HSE06-D3(BJ)//r2SCAN+rVV10 gives the reaction O-SiH(NMe2)2* + H2O → O-SiH(NMe2)(OH)* + HNMe2 (co-reactant's ligand exchange; following O-H* + SiH(NMe2)3 → O-SiH(NMe2)2* + HNMe2; the grafted Si is bonded to one O of the surface) on α-cristobalite SiO₂(101) surface with a single-silanol density of 4.9 nm⁻² (surface supercell of 1.63 nm²) (remark: r2SCAN+rVV10 missed its lab check on barriers; a higher saddle may lie on the way; other bonds change too; the by-product is still bonded) a barrier for the back reaction of the adsorbed products of 0.49 eV.
r2SCAN gives a regular O atom near the interface of amorphous HfO2 on amorphous In3GaZn2O8 (5.5 Å into the amorphous HfO2 from interface 1, total charge +1, reaction: O-H → H on another O, sought towards the channel's middle) (remark: one path at one site in one model; may include a change elsewhere in the stack; the products have a lower arrangement; not checked against measurements) a backward barrier of 0.17 eV and an energy difference between final and initial states, E_f − Ei of 0.13 eV.
RPBE//r2SCAN+rVV10 gives the reaction Si3H8(g) → Si3H7* + H* (dissociative adsorption) at neighbouring atoms of two dimers in one row (bare Si and bare Si) on 2×1 reconstruction of the clean Si(001) surface (surface supercell of 2.36 nm²) (remark: r2SCAN+rVV10 missed its lab check on barriers; other bonds change too) a reverse activation barrier Ea(rev) of 2.94 eV.
RPBE//r2SCAN+rVV10 predicts that the reaction O-H* + O-Hf(NMe2)3* → (O)2Hf(NMe2)2* + HNMe2 (later ligand exchange; following O-H* + Hf(NMe2)4 → O-Hf(NMe2)3* + HNMe2; the grafted Hf is bonded to one O and one OH of the surface) on amorphous InGaZnO₄ with 6.9 OH/nm² (surface supercell of 1.16 nm²) (remark: r2SCAN+rVV10 missed its lab check on barriers; a lower path may exist; may be largely strain; one patch of a glass that a learned potential made; other bonds change too) has a barrier for the back reaction of the adsorbed products of 0.81 eV and an overall reaction barrier, maximum energy rise from any state to a subsequent state, including product desorption of 0.41 eV.
r2SCAN predicts that missing O atom near the interface of amorphous Al₂O₃ with amorphous InGaZn₄O₇ (0.1 Å into the amorphous Al2O3 from interface 1, total charge +2, reaction: H in the O vacancy + H on a nearby anion → the vacancy + H2) (remark: one path at one site in one model; an end point may not be fully relaxed; more than one step, with one saddle converged; not checked against measurements) has a backward barrier of 0.18 eV.
r2SCAN+rVV10 gives Ge_2O≡Ge dangling bond near the Ge(001)/GeO₂ interface (0.9 Å into the Ge from interface 1, total charge 0, reaction: Ge-H + H′2 → Ge-H′ + HH′) (remark: one path at one site in one model; an end point may not be fully relaxed; more than one step, with one saddle converged; the path dips below its end; not checked against measurements) a backward barrier of 2.65 eV.
LC-ωPBE gives a Si dangling bond (backed by three O) near the interface of SiO2 on the polar faces of 4H-SiC (4.6 Å into the amorphous SiO2 from interface 1, the Si face, (0001), of 4H-SiC against SiO2, total charge 0, reaction: Si• + HF → Si-F + H) (remark: one path at one site in one model; the released atom ends up bonded, not free; an end point may not be fully relaxed; more than one step, with one saddle converged; not checked against measurements) a backward barrier of 4.32 eV.
HSE06 predicts that missing O atom near the interface of amorphous ZrO₂ with amorphous Al₂O₃ (0.9 Å into the amorphous Al2O3 from interface 1, total charge +1, reaction: H in the O vacancy → the vacancy + H on a nearby anion) (remark: one path at one site in one model; the products have a lower arrangement; not checked against measurements) has a backward barrier of 0.63 eV and an energy difference between final and initial states, E_f − Ei of 2.42 eV.
r2SCAN+rVV10 gives an ordinary In-O bond in the near-interface region of a-SiO₂ on a-InGaZnO₄, model 2 (0.4 Å into the amorphous SiO2 from interface 1, total charge 0, reaction: In-O + H2O → In-OH + H-O) (remark: one path at one site in one model; the bonds that change differ from those named; an end point may not be fully relaxed; the path dips below its end; not checked against measurements) a backward barrier of 0.12 eV.
HSE06 predicts that an N dangling bond (backed by two Al and one Ga) near the interface of Si3N4 on the polar faces of Al0.25Ga0.75N (0.8 Å into the Al0.25Ga0.75N from interface 2, the N face, (000-1), of Al0.25Ga0.75N against Si3N4, total charge 0, reaction: N-H + H′2 → N-H′ + HH′) (remark: one path at one site in one model; an end point may not be fully relaxed; more than one step, with one saddle converged; the path dips below its end; not checked against measurements) has a backward barrier of 0.93 eV.
r2SCAN predicts that a trivalent silicon defect (neighbors: 2 Ge + 1 Si) near the interface of Si-lattice-matched strained Si₀.₇₅Ge₀.₂₅(001) with a HfO₂-on-SiO₂ dielectric (0.6 Å into the Si0.75Ge0.25 from interface 4, the lower (001) face of Si0.75Ge0.25 against SiO2, total charge 0, reaction: Si-H + NH3 → Si-NH2 + H2) (remark: one path at one site in one model; the bonds that change differ from those named; an end point may not be fully relaxed; more than one step, with one saddle converged; the path dips below its end; not checked against measurements) has a backward barrier of 0.94 eV.
RPBE//r2SCAN+rVV10 gives the etch step *RuCl + *Cl → RuCl2(g) (the Ru is an adatom, and takes Cl from the terrace) on Ru(0001) with 4.0 Cl per nm² on its terrace (1.01 nm² cell) (remark: not checked against measurements; a higher saddle may lie on the way; the product is barely a minimum) an ETS − E_products(ads) of 0.01 eV.